Simulation summary

* ZrO₂:(Ga,F) in the polar Pca2₁ phase, 6.25% cation-site Ga and 3.12% anion-site F, unstressed, a single quasi-random Zr₃₀Ga₂O₆₂F₂ supercell, uniform P reversal in which polar and spacer layers trade places: r2SCAN+rVV10 average anion displacement relative to the cations 0.503 Å, path-averaged Z* per anion -1.91 e
* wurtzite-type AlN with indium substituted on 8.33% of the cation sites, ε = +2% (biaxial), (0001) film, Al₄₄In₄N₄₈ SQS supercell, collective wurtzite-to-wurtzite inversion via the layered-hexagonal geometry: r2SCAN+rVV10 average anion displacement relative to the cations 1.125 Å, path-averaged Z* per anion -3.02 e
* Pca2_1 HfO₂:(La,Gd) with 6.25% La and 6.25% Gd on the cation sublattice and 3.12% charge-compensating V_O on the O sublattice, unstressed, a single quasi-random Hf₂₈La₂Gd₂O₆₂ supercell, uniform P reversal in which polar and spacer layers trade places: r2SCAN+rVV10 (remark: includes an atom's hop to another site) average anion displacement relative to the cations 0.496 Å, path-averaged Z* per anion -1.96 e
* polar orthorhombic (Pca21) ZrO2 with Ge on 6.25% of the cation sites, (001) film at -2% biaxial strain, one quasi-random Zr30Ge2O64 cell, uniform polarization reversal with oxygen crossing the cation planes, through Pbcm: r2SCAN+rVV10 average anion displacement relative to the cations 0.763 Å, path-averaged Z* per anion -1.99 e
* HfO₂:(La,F) in the polar Pca2₁ phase, 6.25% cation-site La and 3.12% anion-site F, fully relaxed, one Hf₃₀La₂O₆₂F₂ SQS, uniform shift-across (SA) switching path through Pbcm, O passing through the cation planes: r2SCAN+rVV10 average anion displacement relative to the cations 0.722 Å, path-averaged Z* per anion -1.98 e
* polar orthorhombic (Pca21) HfO2 with Ce on 12.5% of the cation sites, with the dopants filling adjacent cation planes in turn, normal to the polar phase's c axis, stress-free, Hf28Ce4O64 cell, uniform polarization reversal with oxygen crossing the cation planes, through Pbcm: r2SCAN+rVV10 average anion displacement relative to the cations 0.741 Å, path-averaged Z* per anion -2.05 e
* polar orthorhombic (Pca21) HfO₂ with Lu on 12.5% of the cation sites and Ta on 12.5% of the cation sites, fully relaxed, one Hf₂₄Lu₄Ta₄O₆₄ SQS, uniform shift-across (SA) switching path through Pbcm, O passing through the cation planes: r2SCAN+rVV10 average anion displacement relative to the cations 0.691 Å, path-averaged Z* per anion -2.03 e
* Pca2₁ Hf₀.₅Zr₀.₅O₂ with 6.25% Gd on cation sites, compensated by vacancies on 1.56% of O sites, Hf₁₅Zr₁₅Gd₂O₆₃ SQS (one configuration), (001) film strained biaxially by -2%, collective polarization reversal, o-t-o path: r2SCAN+rVV10 average anion displacement relative to the cations 0.557 Å, path-averaged Z* per anion -2.03 e
* polar orthorhombic (Pca21) HfO2 with Sn on 3.12% of the cation sites and uncompensated vacancies on 3.12% of the O sites, stress-free, one quasi-random Hf31SnO62 cell, uniform polarization reversal with oxygen crossing the cation planes, through Pbcm: r2SCAN+rVV10 average anion displacement relative to the cations 0.689 Å, path-averaged Z* per anion -2.15 e
* Pca2₁ HfO₂ with 6.25% Ce on the cation sites, (001) layer under equibiaxial strain of -1%, one Hf₃₀Ce₂O₆₄ special quasi-random cell, domain-wall-free switching through Pbcm with oxygen displaced across the cation layers: r2SCAN+rVV10 average anion displacement relative to the cations 0.706 Å, path-averaged Z* per anion -2.02 e
* HfO₂:(Nb,N) in the polar Pca2₁ phase, 6.25% cation-site Nb and 3.12% anion-site N, fully relaxed, one Hf₃₀Nb₂O₆₂N₂ SQS, uniform shift-across (SA) switching path through Pbcm, O passing through the cation planes: r2SCAN+rVV10 average anion displacement relative to the cations 0.684 Å, path-averaged Z* per anion -2.04 e
* polar orthorhombic (Pca21) HfO2 with Sc on 12.5% of the cation sites and F on 6.25% of the anion sites, stress-free, one quasi-random Hf28Sc4O60F4 cell, uniform polarization reversal through the tetragonal structure: r2SCAN+rVV10 (remark: the tetragonal structure is distorted) average anion displacement relative to the cations 0.564 Å, path-averaged Z* per anion -1.81 e